First-principles data

B20 CrSi, (001) facet, 9.1 Å slab; DFT-PBEsol (remark: doubtful); work function Φ: 4.4 eV [expt.: CrSi (P213): work function = 3.47 eV (298 K)]
NiCoSi4 (space group R-3m, no. 166), (11-20) facet, 5.7 Å slab; DFT-PBEsol; work function Φ: 4.9 eV
alpha-Sn, (111) facet, 15.1 Å film with H-terminated surfaces; DFT-PBEsol; work function Φ: 4.5 eV
CrN (space group P-6m2, no. 187), (11-20) facet, 7.9 Å slab; DFT-PBEsol (remark: doubtful); work function Φ: 4.6 eV
CuAu-type BiLi, (110) facet, 18.8 Å slab; DFT-PBEsol (remark: doubtful: the k-mesh, or the interpolation on it, may be too coarse); work function Φ: 3.9 eV
rock-salt ZrN (space group Fm-3m), (110) surface, 9.6 Å film; DFT-PBEsol; work function Φ: 2.8 eV [expt.: ZrN (Fm-3m): work function = 3.9 eV]
AuAg (space group R-3m), (10-10) surface, 5.9 Å film; DFT-PBEsol; work function Φ: 4.7 eV
WTiGe2Si2 (space group F222, no. 22), (110) facet, 6.2 Å slab; DFT-PBEsol; work function Φ: 4.4 eV
SnAuCu, (001)-cut slab, ca. 13 Å thick, outermost tin exchanged for silicon; AM05; work function Φ: 4.7 eV
Co, (0001) film, about 14 Å thick; DFT-PBE; work function Φ: 4.9 eV
Li2Si (space group R-3m, no. 166), (11-20) facet, 6.5 Å slab; DFT (LDA); work function Φ: 3.7 eV
L10 PtFe, (101) facet, 4.4 Å slab; DFT-PBEsol; work function Φ: 4.9 eV